{"compound": "OH-terminated α-cristobalite SiO2(101) with 4.9 single Si-OH groups per nm²", "system": "band of the antisymmetric Si-O stretch of O bonded to two Si (one mode per cell) at the reacting site after the step O-H* + Si(nPr)Cl3 → O-SiCl3* + C3H8, 1.6 nm² cell", "method": "rev-vdW-DF2", "remark": "the product may have lower forms", "mean internuclear distance r of the bonds taking part in the stretch [angstrom]": 1.628}